r²SCAN+D4 run on GaBP2 in R3m finished: calculated band gap = 0.7 eV
GGA-PBEsol run on MgAlB4 in P6/mmm, hexagonal, 2/2 superlattice finished: calculated band gap = 0.0 eV [expt.: MgAlB4 (phase not stated): band gap 0 eV (a metal, no gap)]
GGA-PBEsol run on RuAsSe in P21/c, monoclinic finished: calculated band gap = 0.7 eV
HSE run on Mg5CdTeS2Se3 in Pmm2, orthorhombic finished: calculated band gap = 1.1 eV
PBE0 run on SrBiBS4 in C2/m, monoclinic finished: calculated band gap = 3.2 eV
HSE run on Fr2AsOCl4F in I4mm, tetragonal finished: calculated band gap = 3.4 eV
GGA-PBEsol run on Pd5Cd in P2/m, monoclinic (remark: doubtful: it relaxed to a cell whose proportions differ from the given one's by over 8%) finished: calculated band gap = 0.0 eV
HSE run on MgLaPtAu in R3m, rhombohedral finished: calculated band gap = 0.0 eV
HSE run on In3Al2N2P3 in R3m, rhombohedral, uniaxial strain ∥ [1-100]: +1.2% finished: calculated band gap = 0.0 eV
HSE run on 3R-WSe2 finished: calculated band gap = 1.5 eV [expt.: WSe2 (P63/mmc): band gap 1.16 eV (single crystal, indirect, photocurrent spectroscopy)]
PBE0 run on Cs2LiSbBr6 in Fm-3m finished: calculated band gap = 3.7 eV
HSE run on Y2O3 in Pbcn, orthorhombic, at a pressure of 5 GPa finished: calculated band gap = 6.0 eV [expt.: Y2O3 (cubic, Ia-3) at ambient pressure: band gap 5.6 eV]